Simulation summary

[LAK on r2SCAN geometries] a-In–Ga–Zn–O with cation ratio In:Ga:Zn = 3:1:1, O atom (bonded to 2 In and 1 Ga; 3.44 Å from the defect) at an O vacancy (charge 0; the missing O was bonded to 2 In and 2 Zn; nearest metals In at 1.7 Å, Zn at 2.1 Å, In at 2.2 Å, Zn at 2.6 Å and Ga at 3.2 Å) (remark: such values missed their lab check; a learned potential made the glass): nuclear quadrupole coupling constant C_Q of ¹⁷O = 3.51 MHz
[r2SCAN meta-GGA] InGaZnO4 (amorphous), O atom (bonded to 2 In and 2 Zn; 2.80 Å from the defect) at interstitial H (charge -1; as H on metal; nearest metals Zn at 1.6 Å, Zn at 1.8 Å, Ga at 2.6 Å, Zn at 2.7 Å and In at 3.2 Å) (remark: such values missed their lab check; a learned potential made the glass; usually not the lowest form at this charge): nuclear quadrupole coupling constant C_Q of ¹⁷O = 3.51 MHz, η (EFG) = 0.19
[LAK on r2SCAN geometries] a-In–Ga–Zn–O with cation ratio In:Ga:Zn = 1:2:1, O atom (bonded to 2 In and 1 Ga at 1.93 to 2.21 Å), undefected host, quenched structure no. 1 (remark: such values missed their lab check; a learned potential made the glass; the sign means little, as η is near 1): nuclear quadrupole coupling constant C_Q of ¹⁷O = -3.12 MHz
[r2SCAN meta-GGA] a-In–Ga–Zn–O with cation ratio In:Ga:Zn = 4:2:3, O atom (bonded to 2 In and 2 Zn; 2.68 Å from the defect) at an O vacancy (charge +2; the missing O was bonded to 2 In, 1 Ga and 1 Zn; nearest metals In at 2.0 Å, Zn at 2.3 Å, Ga at 2.3 Å, In at 2.7 Å and In at 3.4 Å) (remark: such values missed their lab check; a learned potential made the glass; the structure isn't a minimum in HSE06): nuclear quadrupole coupling constant C_Q of ¹⁷O = 3.06 MHz, η (EFG) = 0.46